DFT results

substitutional Ti on the Mo sublattice at the (211) twin boundary in C11b MoSi2, most energetically favourable site, 1 impurity atom per 0.85 nm² | r2SCAN meta-GGA | shortest Ti-Si distance from the solute: 2.45 Å | shortest Ti-Mo distance from the solute: 3.29 Å | Bader charge of solute Ti: 1.21 e | titanium solute atomic volume from Voronoi analysis: 14.2 Å³